MACE-MPA-0 (machine-learned potential) predicts that the (0 1 0) face of Ta2O5 (tantalum oxide) (Cmmm) (19.5 Å film) has a surface energy of 0.69 J/m².
GGA-PBE gives GeSi2C2Sn (P3m1) a density of states within about 0.2 eV of the Fermi level of 0.129 states/eV per atom.
GGA-PBE gives intermetallic Ag3Pt (Pm-3m) (remark: doubtful: it includes the strain energy of another functional's geometry) a formation energy of 0.03 eV per atom.
r²SCANh predicts that Na6PBi (P-6m2) has a calculated widest gap near the Fermi level of 0.690 eV and a calculated gap between filled and empty levels of 0.690 eV.
GGA-PBE predicts that substitutional aluminum on the magnesium site in Mg3Ni3As4 (magnesium nickel arsenide) (R3m) (1 in 9) has a density of states within about 0.4 eV of the Fermi level of 0.442 states/eV per atom.
GGA-PBE predicts that a neutral Si-on-Mo antisite in MoCoSi (F-43m) (24-atom cell, from the pure elements) has a formation energy of -1.32 eV.
rev-vdW-DF2 predicts that a free-standing 2D crystal of Pt3S2Se4 (C2/m) (2 layers) has a calculated band gap of 0.47 eV.
r²SCAN+rVV10 predicts that substitutional arsenic on the sulfur site (site 3 of 3) in W2S3Se (Cm) (1 in 18) has a calculated widest gap near the Fermi level of 0.973 eV and a calculated gap between filled and empty levels of 0.000 eV.
GGA-PBEsol predicts that the (0 0 1) face of rutile MnF2 (P42/mnm) (8.3 Å film) (remark: not the ground state; doubtful: differences from other cells or methods may come from unequal k-meshes, smearings or other settings) has a largest spin moment on one atom of 3.972 μB.
GGA-PBE predicts that the (0001) face of SnO2 (tin oxide) (P3221) (10.6 Å film) has an ionization energy of 7.47 eV. Experiment gives SnO2 (P42/mnm) an ionisation energy of 7.9 eV.
GGA-PBEsol predicts that the (11-20) face of Li2Ag2Cl3Br (R3m) (7.6 Å film) has a mean distance to the nearest neighbour of 2.428 Å, a distance between the film's outermost nuclei of 6.590 Å and a shortest distance between two atoms of 2.284 Å.
HSE06@PBE gives a free-standing 2D crystal of 2H-WTe2 (2 layers) an electron affinity of 3.31 eV.
GGA-PBE predicts that GaScAlBN4 (Aem2) has a mean distance from Sc to its 4 nearest neighbours of 2.124 Å.
r²SCAN predicts that a neutral zinc self-interstitial in CdZnO2 (cadmium zinc oxide) (R3m) (28-atom cell) has a largest shift of a host atom of 1.916 Å.
GGA-PBE predicts that a film with its surfaces parallel to the (10-10) planes of TiS (titanium sulfide) (about 8 Å thick, with O for the outermost S) has a mean distance to the nearest neighbour of 2.297 Å, a height between the outermost atoms of 6.457 Å and a distance from a replaced site to the nearest atom of the rest of the film of 2.157 Å.
PBE0@PBE gives the (1 1 0) face of Na3Cl2Br (I4/mmm) (8.6 Å film) an ionization energy of 7.85 eV.
r²SCAN gives the (1 0 0) face of SrRu2As2 (strontium ruthenium arsenide) (I4/mmm) (8.3 Å film) (remark: doubtful: it includes the strain energy of another functional's geometry) a surface energy of 1.49 J/m².
MACE-MPA-0 (machine-learned potential) predicts that In2PSb (P3m1) has a formation energy of -0.13 eV per atom.
GGA-PBE predicts that CuGaAsCl (Cc) has a volume of 24.4 Å³ per atom.
LDA (VWN) predicts that intermetallic WMo2 (Fmmm) has a calculated band gap of 0.00 eV.
GGA-PBEsol predicts that Hf4ZrTiN6 (hafnium zirconium titanium nitride) (Cm) has a density of states within about 0.4 eV of the Fermi level of 0.338 states/eV per atom.
PET-OMAD-S (machine-learned potential) gives In2GaAl2PAs4 (Cm) a volume of 24.2 Å³ per atom.
PBE+U predicts that the (1 1 0) face of beta-Mn2V2O7 (10.2 Å film) has an ionization energy of 6.01 eV. In the lab, Mn2V2O7 (phase not stated) shows an ionisation energy of 5.5 eV (film, n-type, undoped, UPS).
GGA-PBEsol gives the (0 0 1) face of NaCl-type NaBr (11.9 Å film) an ionization energy of 6.39 eV.
r²SCAN predicts that CdInGaSe4 (cadmium indium gallium selenide) (I-4) has a bulk modulus of 34 GPa.
GGA-PBE predicts that TiPdGe (titanium palladium germanide) (P-62m) (remark: doubtful: it includes the strain energy of another functional's geometry) has a formation energy of -0.64 eV per atom.
r²SCAN predicts that the (0 0 1) face of AlPO4 (P21) (9.0 Å film) (remark: doubtful: it includes the strain energy of another functional's geometry) has a surface energy of 1.03 J/m².
GGA-PBE predicts that Bi2Br3I3 (Cm) (remark: doubtful: it includes the strain energy of another functional's geometry) has a formation energy of -0.77 eV per atom.
SevenNet-l3i5+D3(BJ) (machine-learned potential) gives KSrCO3F (P-6m2) a formation energy of -2.51 eV per atom.
GGA-PBEsol predicts that the neutral selenium vacancy in Cd2SSe (P3m1) (36-atom cell) has a calculated widest gap near the Fermi level of 1.237 eV and a calculated gap between filled and empty levels of 1.237 eV.
DFT-LDA gives a sheet of CoCrS2Br2 (Pmm2) (2 layers) a magnetic moment of 0.49 μB per atom.
MACE-MPA-0 (machine-learned potential) predicts that the neutral tin vacancy in beta-Sn3N4 (28-atom cell, N-rich) has a formation energy of 7.57 eV.